{"compound": "Nb3BeC", "space_group": "Cmcm", "method": "DFT (r2SCAN)", "shear modulus [GPa]": 127, "Young's modulus [GPa]": 316}
{"compound": "wurtzite zinc monoxide", "method": "DFT (r2SCAN)", "shear modulus [GPa]": 42, "Young's modulus [GPa]": 115, "experiment": "shear modulus 45 GPa (wurtzite), Young's modulus 119 GPa (ceramic, 298 K, 0.5% porosity)"}
{"compound": "V2ReCo", "space_group": "Fm-3m, no. 225", "method": "DFT (r2SCAN)", "shear modulus [GPa]": 118, "Young's modulus [GPa]": 305}
{"compound": "L12 FeNi3", "space_group": "Pm-3m", "method": "DFT (r2SCAN)", "shear modulus [GPa]": 106, "Young's modulus [GPa]": 272}
{"compound": "HfTiC2", "space_group": "R-3m", "method": "DFT (r2SCAN)", "shear modulus [GPa]": 189, "Young's modulus [GPa]": 452}
{"compound": "LiHf3Re2", "space_group": "P-3m1", "method": "DFT (r2SCAN)", "shear modulus [GPa]": 68, "Young's modulus [GPa]": 179}
{"compound": "YCoSi", "space_group": "Pnma, no. 62", "method": "DFT (r2SCAN)", "shear modulus [GPa]": 63, "Young's modulus [GPa]": 155}
{"compound": "ZnSc4N3", "space_group": "P6_3/mmc, no. 194", "method": "DFT (r2SCAN)", "shear modulus [GPa]": 75, "Young's modulus [GPa]": 191}
{"compound": "MgPd2", "space_group": "I4/mmm, no. 139", "method": "DFT (r2SCAN)", "shear modulus [GPa]": 41, "Young's modulus [GPa]": 110}
{"compound": "Hg3AlTe3Br3", "space_group": "R3, no. 146", "method": "r2SCAN+rVV10", "shear modulus [GPa]": 10, "Young's modulus [GPa]": 25}
{"compound": "Hf4Ni2O", "space_group": "Fd-3m", "method": "DFT (r2SCAN)", "shear modulus [GPa]": 85, "Young's modulus [GPa]": 217}
{"compound": "HfWB3", "space_group": "Cmcm", "method": "DFT (r2SCAN)", "shear modulus [GPa]": 235, "Young's modulus [GPa]": 559}
{"compound": "TlSrInO4", "space_group": "P2_1/m, no. 11", "method": "DFT (r2SCAN)", "shear modulus [GPa]": 56, "Young's modulus [GPa]": 146}
{"compound": "MnHf3N4", "space_group": "Pm-3m, no. 221", "method": "DFT (r2SCAN)", "shear modulus [GPa]": 169, "Young's modulus [GPa]": 418}
{"compound": "LiTa6C6F2", "space_group": "P-4m2, no. 115", "method": "DFT (r2SCAN)", "shear modulus [GPa]": 126, "Young's modulus [GPa]": 315}
{"compound": "BeGa2SiAs4", "space_group": "I-42m, no. 121", "method": "DFT (r2SCAN)", "shear modulus [GPa]": 54, "Young's modulus [GPa]": 132}
{"compound": "YHfZr7Al3", "space_group": "Amm2, no. 38", "method": "DFT (r2SCAN)", "shear modulus [GPa]": 53, "Young's modulus [GPa]": 135}
{"compound": "Ta3V2Cr4", "space_group": "Imma, no. 74", "method": "DFT-PBEsol", "shear modulus [GPa]": 99, "Young's modulus [GPa]": 262}
{"compound": "Sr2BeSi2O7", "space_group": "P-421m", "method": "DFT (r2SCAN)", "shear modulus [GPa]": 63, "Young's modulus [GPa]": 160}
{"compound": "MnTiN2", "space_group": "P4/mmm", "method": "DFT (r2SCAN)", "shear modulus [GPa]": 162, "Young's modulus [GPa]": 397}
{"compound": "NaSr2CuTi2Ta2O12", "space_group": "P4_2/n, no. 86", "method": "DFT (r2SCAN)", "shear modulus [GPa]": 109, "Young's modulus [GPa]": 269}
{"compound": "Zn20O19", "space_group": "Pm", "method": "DFT (r2SCAN)", "shear modulus [GPa]": 43, "Young's modulus [GPa]": 117}
{"compound": "Hf4Ir2In5", "space_group": "P2/m, no. 10", "method": "DFT (r2SCAN)", "shear modulus [GPa]": 56, "Young's modulus [GPa]": 142}
{"compound": "DyRu2SiC", "space_group": "Cmcm, no. 63", "method": "DFT (r2SCAN)", "shear modulus [GPa]": 84, "Young's modulus [GPa]": 222}
{"compound": "In4GaN5", "space_group": "P21", "method": "DFT (r2SCAN)", "shear modulus [GPa]": 65, "Young's modulus [GPa]": 171}
{"compound": "Zn8TeSe2S5", "space_group": "P1, no. 1", "method": "DFT (r2SCAN)", "shear modulus [GPa]": 32, "Young's modulus [GPa]": 84}
{"compound": "thortveitite-type indium digermanate", "method": "DFT (r2SCAN)", "shear modulus [GPa]": 54, "Young's modulus [GPa]": 144}
{"compound": "DyNi2Si", "space_group": "R-3m", "method": "DFT (r2SCAN)", "shear modulus [GPa]": 48, "Young's modulus [GPa]": 128}
{"compound": "YGa3", "space_group": "P6_3/mmc, no. 194", "method": "DFT (r2SCAN)", "shear modulus [GPa]": 46, "Young's modulus [GPa]": 116}
{"compound": "NaCuSi3S7", "space_group": "P31", "method": "DFT (r2SCAN)", "shear modulus [GPa]": 21, "Young's modulus [GPa]": 52}
{"compound": "Hf2ReAl", "space_group": "Fm-3m, no. 225", "method": "DFT (r2SCAN)", "shear modulus [GPa]": 78, "Young's modulus [GPa]": 203}
{"compound": "W3ReC4", "space_group": "P-6m2, no. 187", "method": "DFT (r2SCAN)", "shear modulus [GPa]": 305, "Young's modulus [GPa]": 735}